{"compound": "LaCu2ScO2Se2", "space_group": "P4mm", "method": "r²SCAN", "remark": "has imaginary modes", "most negative phonon frequency [cm^-1]": -31, "high-frequency edge of the phonon DOS [cm^-1]": 581, "highest zone-centre LO frequency [cm^-1]": 566}
{"compound": "BaLaF5", "space_group": "P4/mmm", "method": "r²SCAN", "remark": "has imaginary modes", "most negative phonon frequency [cm^-1]": -73, "high-frequency edge of the phonon DOS [cm^-1]": 445, "highest zone-centre LO frequency [cm^-1]": 425}
{"compound": "tetragonal KAlF4", "space_group": "P4/mbm, No. 127", "method": "r²SCAN", "remark": "has imaginary modes", "most negative phonon frequency [cm^-1]": -46, "high-frequency edge of the phonon DOS [cm^-1]": 776, "highest zone-centre LO frequency [cm^-1]": 769}
{"compound": "hexagonal Cs2CO3", "space_group": "P63/mmc, No. 194", "method": "r²SCAN", "remark": "has imaginary modes", "most negative phonon frequency [cm^-1]": -39, "high-frequency edge of the phonon DOS [cm^-1]": 1471, "highest zone-centre LO frequency [cm^-1]": 1471}
{"compound": "tetragonal RbSb4F13", "space_group": "I4/m, No. 87", "method": "r2SCAN+rVV10", "remark": "has imaginary modes", "most negative phonon frequency [cm^-1]": -122, "high-frequency edge of the phonon DOS [cm^-1]": 612}
{"compound": "maricite-type NaMnPO4", "method": "r2SCAN+U", "remark": "has imaginary modes", "most negative phonon frequency [cm^-1]": -23, "high-frequency edge of the phonon DOS [cm^-1]": 1136, "highest zone-centre LO frequency [cm^-1]": 1136}
{"compound": "Ba3MnO5", "space_group": "I4/mcm", "method": "r2SCAN+U", "remark": "has imaginary modes", "most negative phonon frequency [cm^-1]": -104, "high-frequency edge of the phonon DOS [cm^-1]": 785, "highest zone-centre LO frequency [cm^-1]": 772}
{"compound": "BaAgAlF6", "space_group": "P312", "method": "r²SCAN", "remark": "has imaginary modes", "most negative phonon frequency [cm^-1]": -53, "high-frequency edge of the phonon DOS [cm^-1]": 641, "highest zone-centre LO frequency [cm^-1]": 641}
{"compound": "tetragonal Sr2CaRuO6", "space_group": "I4/m, No. 87", "method": "r²SCAN", "remark": "has imaginary modes", "most negative phonon frequency [cm^-1]": -18}
{"compound": "Pb2TmSbO6", "space_group": "C2/m", "method": "r²SCAN", "remark": "has imaginary modes", "most negative phonon frequency [cm^-1]": -65, "high-frequency edge of the phonon DOS [cm^-1]": 751}
{"compound": "Sr3CrTi2O9", "space_group": "C2/m", "method": "r2SCAN+U", "remark": "has imaginary modes", "most negative phonon frequency [cm^-1]": -34, "high-frequency edge of the phonon DOS [cm^-1]": 838, "highest zone-centre LO frequency [cm^-1]": 832}
{"compound": "orthorhombic La3MoO7", "space_group": "Cmcm, No. 63", "method": "r2SCAN+U", "remark": "has imaginary modes", "most negative phonon frequency [cm^-1]": -283, "high-frequency edge of the phonon DOS [cm^-1]": 731}
{"compound": "tetragonal Mg(ClO2)2·6H2O", "space_group": "P42/nmc, No. 137", "method": "r2SCAN+rVV10", "remark": "has imaginary modes", "most negative phonon frequency [cm^-1]": -67, "high-frequency edge of the phonon DOS [cm^-1]": 3626, "highest zone-centre LO frequency [cm^-1]": 3616}
{"compound": "tetragonal ordered In2.5Ga0.5F4", "space_group": "I-4, No. 82", "method": "r²SCAN", "remark": "has imaginary modes", "most negative phonon frequency [cm^-1]": -35, "high-frequency edge of the phonon DOS [cm^-1]": 624, "highest zone-centre LO frequency [cm^-1]": 623}
{"compound": "trigonal CsTa3O6(SeO3)2", "space_group": "P-3m1, No. 164", "method": "r²SCAN", "remark": "has imaginary modes", "most negative phonon frequency [cm^-1]": -20, "high-frequency edge of the phonon DOS [cm^-1]": 1038}
{"compound": "Ta3O7F", "space_group": "Cmmm", "method": "r²SCAN", "remark": "has imaginary modes", "most negative phonon frequency [cm^-1]": -54, "high-frequency edge of the phonon DOS [cm^-1]": 1002, "highest zone-centre LO frequency [cm^-1]": 963}
{"compound": "Ba3AgTa2O9", "space_group": "C2/m", "method": "r²SCAN", "remark": "has imaginary modes", "most negative phonon frequency [cm^-1]": -77, "high-frequency edge of the phonon DOS [cm^-1]": 831, "highest zone-centre LO frequency [cm^-1]": 829}
{"compound": "SrGdF5", "space_group": "C2/c", "method": "r²SCAN", "remark": "has imaginary modes", "most negative phonon frequency [cm^-1]": -29, "high-frequency edge of the phonon DOS [cm^-1]": 482, "highest zone-centre LO frequency [cm^-1]": 479}
{"compound": "orthorhombic SrFeN3", "space_group": "Cmcm, No. 63", "method": "r²SCAN", "remark": "has imaginary modes", "most negative phonon frequency [cm^-1]": -114}
{"compound": "monoclinic La2NiMnO6", "space_group": "C2/m, No. 12", "method": "r2SCAN+U", "remark": "has imaginary modes", "most negative phonon frequency [cm^-1]": -46, "high-frequency edge of the phonon DOS [cm^-1]": 687, "highest zone-centre LO frequency [cm^-1]": 668}
{"compound": "monoclinic BaZnTi2O6", "space_group": "C2/c, No. 15", "method": "r²SCAN", "remark": "has imaginary modes", "most negative phonon frequency [cm^-1]": -11, "high-frequency edge of the phonon DOS [cm^-1]": 891, "highest zone-centre LO frequency [cm^-1]": 891}
{"compound": "trigonal Sr3CrSb2O9", "space_group": "P-3m1, No. 164", "method": "r2SCAN+U", "remark": "has imaginary modes", "most negative phonon frequency [cm^-1]": -137}
{"compound": "xifengite (Fe5Si3)", "method": "r²SCAN", "remark": "has imaginary modes", "most negative phonon frequency [cm^-1]": -164, "high-frequency edge of the phonon DOS [cm^-1]": 476}
{"compound": "LaGaTiO5", "space_group": "C2/c", "method": "r²SCAN", "remark": "has imaginary modes", "most negative phonon frequency [cm^-1]": -27, "high-frequency edge of the phonon DOS [cm^-1]": 823}
{"compound": "LuV6Sn6", "space_group": "P6/mmm", "method": "r²SCAN", "remark": "has imaginary modes", "most negative phonon frequency [cm^-1]": -17, "high-frequency edge of the phonon DOS [cm^-1]": 319}
{"compound": "hexagonal Sr4Nb2O9", "space_group": "P63/m, No. 176", "method": "r²SCAN", "remark": "has imaginary modes", "most negative phonon frequency [cm^-1]": -29, "high-frequency edge of the phonon DOS [cm^-1]": 803}
{"compound": "SrMoO4", "space_group": "C2/m", "method": "r²SCAN", "remark": "has imaginary modes", "most negative phonon frequency [cm^-1]": -40, "high-frequency edge of the phonon DOS [cm^-1]": 978, "highest zone-centre LO frequency [cm^-1]": 978}
{"compound": "Ag4SnF10", "space_group": "I4/m", "method": "r²SCAN", "remark": "has imaginary modes", "most negative phonon frequency [cm^-1]": -119}
{"compound": "monoclinic Sb4O5Br2", "space_group": "P21/c, No. 14", "method": "r2SCAN+rVV10", "remark": "has imaginary modes", "most negative phonon frequency [cm^-1]": -17, "high-frequency edge of the phonon DOS [cm^-1]": 864, "highest zone-centre LO frequency [cm^-1]": 864}
{"compound": "tetragonal Hf3SiO8", "space_group": "I-42m, No. 121", "method": "r²SCAN", "remark": "has imaginary modes", "most negative phonon frequency [cm^-1]": -18, "high-frequency edge of the phonon DOS [cm^-1]": 929, "highest zone-centre LO frequency [cm^-1]": 929}
{"compound": "KMnCl3", "space_group": "P4/mbm", "method": "r2SCAN+U", "remark": "has imaginary modes", "most negative phonon frequency [cm^-1]": -31, "high-frequency edge of the phonon DOS [cm^-1]": 288, "highest zone-centre LO frequency [cm^-1]": 288}
{"compound": "monoclinic RbTaO3", "method": "r²SCAN", "remark": "has imaginary modes", "most negative phonon frequency [cm^-1]": -15, "high-frequency edge of the phonon DOS [cm^-1]": 903, "highest zone-centre LO frequency [cm^-1]": 881}